Calculated properties

amorphous Ga-Zn oxide (Ga:Zn = 1:5), O atom (bonded to 2 Ga and 1 Zn; 2.95 Å from the defect) at an O vacancy holding one H (charge +1; as H on metal; the missing O was bonded to 2 Ga and 1 Zn; nearest metals Ga at 1.7 Å, Zn at 2.0 Å, Ga at 2.9 Å, Zn at 3.1 Å and Ga at 3.4 Å) / DFT (r2SCAN) (remark: not checked against measurements; a learned potential made the glass; without the cell's charged background, about 0.2 eV higher per unit of positive charge; with the core hole its sign may differ) / initial-state contribution to the O 1s binding energy shift from the average over O atoms in the defect-free film: 0.67 eV / initial-state oxygen 1s core-electron binding energy minus that of the same atom without the defect: 0.35 eV
amorphous 1:3:2 indium-gallium-zinc oxide, O atom (bonded to 1 In and 2 Zn; 3.46 Å from the defect) at interstitial H (charge -1; as a hydroxyl; nearest metals Zn at 2.6 Å, Zn at 2.7 Å, Ga at 2.7 Å, In at 2.8 Å and Ga at 2.9 Å) / DFT (r2SCAN) (remark: such values missed their lab check; a learned potential made the glass; metals trap two of the electrons, and in HSE06 such forms are almost never as stable as charge +1) / electric quadrupole coupling constant C_Q of the O-17 nucleus: 5.02 MHz / ηQ: 0.22
a-In-Zn-O (cation ratio In:Zn = 1:3), O atom (neighbours Zn at 1.90 Å (which has 4 O), Zn at 1.95 Å (4 O), Zn at 1.97 Å (4 O), Zn at 2.05 Å (4 O)), defect-free, quenched sample 7 / r2SCAN ΔSCF (remark: not checked against measurements; a learned potential made the glass) / O 1s binding energy relative to the average for oxygen in the defect-free film: 0.04 eV
a Si vacancy near the interface of nitrided SiO2 on Si(110), 2.7 Å into the Si from interface 1, at a site bonded to 4 Si / hybrid DFT (HSE06) (remark: one site in one model; a nearby site is lower; a lower state of another sort isn't counted; the defect moves or rebonds away from this site; includes a wider rearrangement of the stack; its rebonding leaves an atom further out short of a bond; not converged with the cell's size; this method missed its lab check; includes rebonding) / vertical CTL (+1 → 0) referenced to the Si VBM: 0.88 eV / ionic relaxation energy in charge state 0 after a vertical transition from charge state +1: 0.55 eV / vertical CTL (0 → +1) referenced to the Si VBM: 0.06 eV / ionic relaxation energy in charge state +1 after a vertical transition from charge state 0: 0.26 eV / mass-weighted structural difference between the equilibrium geometries in charge states +1 and 0: 4.1 amu^½ Å
gaseous IrF6, name: iridium hexafluoride / binary-encounter-Bethe (BEB) theory on G0W0 levels//ωB97X-D3(BJ) (remark: not checked against measurements) / total electron impact ionisation cross-section at 200 eV: 10.7 Å² / total electron impact ionisation cross-section at 500 eV: 7.19 Å² / total electron impact ionisation cross-section at 1000 eV: 4.61 Å²
aqueous cleavage of the Si-N bond of Si(SiH3)(NH2)2-NHSiH3 (a cluster model of silicon-rich nitride) by water (helped by H3PO4), 3 further explicit waters, etchant at 1 mol/L, associative path / B3LYP-D4/C-PCM (remark: this method missed its lab check; probably overstates the barrier, as another protonated group would leave first; another of the molecules may react from a side branch more easily; ωB97M-V's Si-N barriers are far below those from measured etch rates) / Gibbs free energy at 25 °C of the upper point relative to the lower point (points taken from the ωB97M-V barrier): 26.3 kJ/mol
monoclinic HfO2, Y on the Hf site complexed with Sn on the Hf site (Y_Hf–Sn_Hf), in its lowest form at each charge / hybrid DFT (HSE06) (remark: the supercell may bias an open shell's anisotropy; not checked against measurements) / strain derivative of the defect formation energy, dE_f/dε, for biaxial tension in the (001) plane, q = +1, EF at the VBM: -87 meV/% / dE_f/dε (uniaxial stress ∥ [100], tensile ε > 0, q = +1, EF = E_VBM): -25 meV/%
Ir(100) slab carrying adsorbed Ir(cyclo[CH2CHCHCHCHCH]) / rev-vdW-DF2 / net adsorbate charge (Bader partitioning of the electron density): 0.33 e / work function change upon adsorption at one adsorbate per 1.19 nm²: -1.20 eV / highest harmonic wavenumber of the adsorbate: 3109 1/cm
gas-phase oxidative addition Ir(MeCp) + H2S → IrH(MeCp)(SH) / transition-state theory with Eckart tunneling on r2SCAN-D4//ωB97X-D3(BJ) (remark: the same calculation in ωB97M-V missed its lab check on rates; in ωB97M-V at 300 °C it's limited by collisions, so only an upper bound; needs a change of spin, so may be far slower; overstated, as the saddle lies below the reactants; may be far slower at low pressure; strong spin-orbit coupling is left out) / base-10 logarithm of the bimolecular rate constant in cm³ molecule⁻¹ s⁻¹ for the triplet path at 100 °C in the high-pressure limit: -9.4 / base-10 logarithm of the bimolecular rate constant in cm³ molecule⁻¹ s⁻¹ for the triplet path at 200 °C in the high-pressure limit: -9.3 / base-10 logarithm of the bimolecular rate constant in cm³ molecule⁻¹ s⁻¹ for the triplet path at 300 °C in the high-pressure limit: -9.3 / base-10 logarithm of the bimolecular rate constant in cm³ molecule⁻¹ s⁻¹ for the triplet path at 400 °C in the high-pressure limit: -9.3
GaN (P63mc, no. 186), interstitial O at the threading screw (c-type) dislocation, Burgers vector [0001], line along [0001], lowest core structure found, one defect per 10.4 Å of line / dielectric-dependent r2SCAN hybrid on r2SCAN geometries (remark: the same calculation in r2SCAN missed its lab check in Si; the core shifts or is rebuilt, so it depends on the defects' spacing) / binding energy to the dislocation (positive = attractive) for a mid-gap Fermi level, charge state +2 at the core and 0 in the bulk: 4.03 eV
clean θ-TaN(0001) slab terminated in Ta, ordered monolayer of the phosphonic acid C6H7O3P (R-PO(OH)2 → RPO3H* + ½ H2, R = phenyl), 3.36 molecules per nm², 1 per cell / rev-vdW-DF2 (remark: not checked against measurements) / bare-surface work function Φ0: 5.27 eV
quartz (SiO2) (P3221, no. 154), Li interstitial complexed with C on the O site (Li_i–C_O), charge 0, spin 1/2, about C1 symmetry, nucleus: Si with 3 O at 1.61 to 1.63 Å and 1 C at 1.83 Å, 1.83 Å from the atom with the most spin / hybrid DFT (HSE06) / Voronoi spin population of the atom: 0.017 electrons / spin-up minus spin-down s occupation in the atom's PAW sphere: -0.005 electrons / p contribution to the site's PAW-sphere spin magnetisation: -0.004 electrons / d contribution to the site's PAW-sphere spin magnetisation: 0.007 electrons